First-principles data

Calculations on tetragonal UNi<sub>2</sub>Ge<sub>2</sub> (I4/mmm) with DFT-r2SCAN yield an imaginary part of the interband dielectric function at 3 eV of 9.6 and an imaginary part of the interband dielectric function at 5 eV of 11.
Calculations on orthorhombic Ti<sub>2</sub>IrPt (Cmmm) with DFT-r2SCAN yield an imaginary part of the interband dielectric function at 3 eV of 20 and an imaginary part of the interband dielectric function at 5 eV of 12.
Calculations on NbCoZn (P-62m) with DFT-r2SCAN yield an imaginary part of the interband dielectric function at 3 eV of 24 and an imaginary part of the interband dielectric function at 5 eV of 7.5.
Calculations on VAu3 (P4/mmm) with DFT-r2SCAN yield an imaginary part of the interband dielectric function at 0.5 eV of 67, an imaginary part of the interband dielectric function at 0.75 eV of 38, an imaginary part of the interband dielectric function at 1 eV of 33, an imaginary part of the interband dielectric function at 1.25 eV of 34, an imaginary part of the interband dielectric function at 1.5 eV of 28 and an imaginary part of the interband dielectric function at 2 eV of 24.
Calculations on CrNiRuAl (F-43m) with DFT-r2SCAN yield an imaginary part of the interband dielectric function at 3 eV of 17 and an imaginary part of the interband dielectric function at 5 eV of 7.1.
With DFT-r2SCAN, we obtain for tetragonal Y<sub>2</sub>Pd<sub>2</sub>Bi (P4/mbm) an imaginary part of the interband dielectric function at 3 eV of 14 and an imaginary part of the interband dielectric function at 5 eV of 8.0.
With DFT-r2SCAN, we obtain for CsCl-type LuPd (Pm-3m) an imaginary part of the interband dielectric function at 0.5 eV of 1.2, an imaginary part of the interband dielectric function at 0.75 eV of 1.3, an imaginary part of the interband dielectric function at 1 eV of 6.0, an imaginary part of the interband dielectric function at 1.25 eV of 13, an imaginary part of the interband dielectric function at 1.5 eV of 12 and an imaginary part of the interband dielectric function at 2 eV of 4.1.
With DFT-r2SCAN, we obtain for orthorhombic CaYPtCu (Amm2) an imaginary part of the interband dielectric function at 0.5 eV of 44, an imaginary part of the interband dielectric function at 0.75 eV of 53, an imaginary part of the interband dielectric function at 1 eV of 39, an imaginary part of the interband dielectric function at 1.25 eV of 26, an imaginary part of the interband dielectric function at 1.5 eV of 18 and an imaginary part of the interband dielectric function at 2 eV of 13.
With DFT-r2SCAN, we obtain for HfPdAg (P4/nmm) an imaginary part of the interband dielectric function at 0.5 eV of 29, an imaginary part of the interband dielectric function at 0.75 eV of 9.1, an imaginary part of the interband dielectric function at 1 eV of 9.9, an imaginary part of the interband dielectric function at 1.25 eV of 14, an imaginary part of the interband dielectric function at 1.5 eV of 15 and an imaginary part of the interband dielectric function at 2 eV of 14.
With DFT-r2SCAN, we obtain for tetragonal CaPt<sub>2</sub>In<sub>7</sub> (I4/mmm) an imaginary part of the interband dielectric function at 0.5 eV of 101, an imaginary part of the interband dielectric function at 0.75 eV of 62, an imaginary part of the interband dielectric function at 1 eV of 39, an imaginary part of the interband dielectric function at 1.25 eV of 21, an imaginary part of the interband dielectric function at 1.5 eV of 14 and an imaginary part of the interband dielectric function at 2 eV of 17.
With DFT-r2SCAN, we obtain for Zn6InGa8 (R-3) an imaginary part of the interband dielectric function at 0.5 eV of 201, an imaginary part of the interband dielectric function at 0.75 eV of 146, an imaginary part of the interband dielectric function at 1 eV of 103, an imaginary part of the interband dielectric function at 1.25 eV of 70, an imaginary part of the interband dielectric function at 1.5 eV of 54 and an imaginary part of the interband dielectric function at 2 eV of 31.
With DFT-r2SCAN, we obtain for cubic ScCuAuGa (F-43m) an imaginary part of the interband dielectric function at 0.5 eV of 5.3, an imaginary part of the interband dielectric function at 0.75 eV of 19, an imaginary part of the interband dielectric function at 1 eV of 16, an imaginary part of the interband dielectric function at 1.25 eV of 31, an imaginary part of the interband dielectric function at 1.5 eV of 39 and an imaginary part of the interband dielectric function at 2 eV of 21.